Calculated properties

Compound & Case & Theory & Remark & Result \\
\hline
clean ruthenium (0001) surface & bis(ethylcyclopentadienyl)ruthenium adsorbed on a full inhibitor layer of 3-hexyne (bound by hexyne → C6H9* + ½ H2; 3.2 per nm²), less one molecule per cell,, supercell area 1.57 nm², p$_{gas}$ = 10 Pa & transition-state theory on r²SCAN+rVV10 & not checked against measurements; with estimated vibrations & log10(θ) at adsorption-desorption equilibrium for the intact molecule, 250 °C, reactions ignored -7.9 \\
amorphous Si$_{3}$N$_{4}$ film surface with NH$_{2}$ and NH site densities of 4.3 and 4.3 nm⁻², respectively & MoO2Cl2 adsorbed on a full inhibitor layer of butylamine (bound by BuNH2 → C4H11N*; 1.7 per nm²), less one molecule per cell,, supercell area 1.16 nm², p$_{gas}$ = 10 Pa & transition-state theory on r²SCAN+rVV10 & not checked against measurements; one patch of a glass that a learned potential made; the slab has a lower form; with estimated vibrations & log10(θ) at adsorption-desorption equilibrium for the intact molecule, 400 °C, reactions ignored -1.6 \\
amorphous SiO$_{2}$ surface bearing 4.1 OH groups per nm² & bis(ethylcyclopentadienyl)ruthenium adsorbed on a full inhibitor layer of tris(dimethylamino)(methyl)silane (bound by SiMe(NMe2)3 + H* → SiC5H15N2* + C2H7N; 1.4 per nm²), less one molecule per cell,, supercell area 1.45 nm², p$_{gas}$ = 10 Pa & transition-state theory on ωB97M-V//r²SCAN+rVV10 & not checked against measurements; one patch of a glass that a learned potential made; the slab has a lower form; with estimated vibrations & log10(θ) at adsorption-desorption equilibrium for the intact molecule, 250 °C, reactions ignored -3.2 \\
bare W(110) & H2O adsorbed on a full inhibitor layer of ethanol (bound by EtOH → C2H5O* + ½ H2; 6.7 per nm²), 1.48 nm² cell, gas at 10 Pa & transition-state theory on rev-vdW-DF2//r²SCAN+rVV10 & r2SCAN+rVV10 missed its lab check on layers' densities and losses; includes a rearrangement of the surface & log10(θ) at adsorption-desorption equilibrium for the intact molecule, 250 °C, reactions ignored -9.4 \\